crystal	space group	functional	remark	result
Zn2AsPO7	Cm	HSE	-	high-frequency dielectric constant 3.08; index of refraction (n) 1.75; birefringence magnitude 0.028; R (below E_g) 0.075; electronic part of the polarisability (α_el) 12.3 Å³ per formula unit
Sr5(AsO4)3Cl apatite	-	HSE	-	high-frequency dielectric constant 2.89; index of refraction (n) 1.70; birefringence magnitude 0.001; R (below E_g) 0.067; electronic part of the polarisability (α_el) 30.4 Å³ per formula unit
rubidium gallium chromium oxide (RbGaCr2O8)	C2/m	r²SCAN	-	high-frequency dielectric constant 3.23; lattice contribution to the permittivity ε_latt 4.20; index of refraction (n) 1.80; birefringence magnitude 0.148; R (below E_g) 0.081; electronic part of the polarisability (α_el) 19.0 Å³ per formula unit
DyAg(C2O4)(SO4)·H2O	C2/m	r²SCAN and r²SCAN+rVV10	has imaginary modes	high-frequency dielectric constant 2.86; index of refraction (n) 1.69; birefringence magnitude 0.075; R (below E_g) 0.066; electronic part of the polarisability (α_el) 17.1 Å³ per formula unit; highest LO frequency of the IR-active modes 3751 cm-1